Mn substituting for Mg in MgSn2 (space group R32) (1 in 8) was studied in hybrid DFT (HSE06), where its spin polarisation near the Fermi level equals 1.25 %, its net magnetic moment of the simulation cell (spin only) equals 3.995 Bohr magnetons and its largest on-site spin moment equals 4.390 Bohr magnetons.
Lutetium on the niobium site (Lu_Nb) in C15 Co2Nb (space group No. 227) (1 in 8) was studied in DFT (r2SCAN), where its spin polarisation near the Fermi level equals -7.20 % and its largest on-site spin moment equals 1.591 Bohr magnetons.
Within DFT (r2SCAN), manganese on the cobalt site (Mn_Co) in Co8RhS8 (space group No. 139) (1 in 16) (remark: doubtful) is found to have a spin polarisation near the Fermi level of 1.52 %, a net magnetic moment of the simulation cell (spin only) of 1.801 Bohr magnetons and a largest on-site spin moment of 3.271 Bohr magnetons.
Within hybrid DFT (HSE06), the (110) surface plane of Al3AgFe2 (space group No. 123) (8.1 Å film) (remark: doubtful) is found to have a spin polarisation near the Fermi level of 6.26 %.
Within DFT (r2SCAN), the (100) surface plane of MnPdCaGe2 (space group No. 119) (4.1 Å film) (remark: doubtful) is found to have a spin polarisation near the Fermi level of -8.91 %.
The (101) surface plane of Ni2Mn (space group No. 141) (10.4 Å film) was studied in DFT-PBEsol (remark: doubtful), where its spin polarisation near the Fermi level equals 21.04 %.
The (001) surface of CrAg8 (space group I4/mmm) (6.1 Å film) was studied in DFT-PBEsol, where its spin polarisation near the Fermi level equals 11.69 % and its largest on-site spin moment equals 4.080 Bohr magnetons.
Within DFT-PBEsol, a thin film exposing the (110) face of InZnLaCa (about 8 Å thick, with Eu for the outermost Ca) is found to have a spin polarisation near the Fermi level of 33.47 % and a largest on-site spin moment of 6.921 Bohr magnetons.